First-principles data

* (112̄0) ZrNbC₂ surface in R3̄m, 9.6 Å thick: r²SCAN work function 3.35 eV
* FeB-type YNi in Pnma, (010) surface, 8.1 Å film: PBE work function 2.68 eV
* (010) TiGeSi surface in Fdd2, 8.6 Å thick: rev-vdW-DF2 work function 4.19 eV
* niobium disilicide, (0001)-cut slab, approximately 9 Å thick, with Cr on the outermost Nb sites: r²SCAN (remark: doubtful) work function 4.45 eV
* Sn₂GeTe₃Se₃, nanosheet: HSE06+D3(BJ) (remark: doubtful: this k-mesh is coarse for a metal) work function 5.27 eV
* (001) rock-salt zirconium(III) nitride surface, 11.4 Å thick: PBE+rVV10L work function 2.36 eV [observed: ZrN (Fm-3m): work function 3.9 eV]
* (110) LiAg₂Ga surface in Fm3̄m, 9.0 Å thick: PBE work function 4.11 eV
* (001) Au₄Cu surface in C2/m, 17.5 Å thick: PBEsol work function 5.22 eV
* NbSSe in Pm, nanosheet, 1-layer-thick film: r²SCAN work function 5.92 eV
* (110) copper surface, 7.6 Å thick: PBE work function 4.25 eV [observed: work function 4.7 eV (fcc, (110) face)]
* brezinaite (Cr₃S₄) in C2/m, (001)-oriented surface, 5.4 Å thick: PW91 (remark: doubtful) work function 5.24 eV
* (100) BaCuNiAs₂ surface in I4̄m2, 4.2 Å thick: PBE work function 4.41 eV
* Fe3Pt, (111) film, about 9 Å thick, with Cu for the outermost Fe: PBEsol work function 4.85 eV
* NbSeTe in P6₃mc, nanosheet, 3-layer-thick film: PBE+D3(BJ) (remark: doubtful) work function 5.24 eV
* (100) rutile-type tungsten(IV) oxide surface, 4.9 Å thick: LDA work function 6.54 eV [observed: WO2 (P21/c): work function 4.95 eV]
* NbWS₄ in Cm, nanosheet, 2-layer-thick film: vdW-DF-cx work function 5.89 eV